First-principles data

bare WC(0001), ending in W versus methylated amorphous SiO2 (a model of SiOCH), with 2.8 Si-CH3 and 1.4 OH per nm², initial uptake of bis(ethylcyclopentadienyl)ruthenium with no inhibitor, precursor pressure of 10 Pa by transition-state theory on rev-vdW-DF2//r2SCAN+rVV10 (no better than guessing on published processes) (remark: this method missed its lab check on sticking probabilities; first steps on ideal surfaces, not a film's selectivity; one patch of a glass that a learned potential made; the limits are for a further step that takes 1 s or no time; the slab may have a lower form; this approach missed its lab check on selectivity; uptake on SiOCH may be too high; uptake on WC(0001) may be too high) → lower limit of log10 of the uptake rate on WC(0001) over that on SiOCH (150 °C) 19.1, upper limit of log10 of the uptake rate on WC(0001) over that on SiOCH (150 °C) 22.0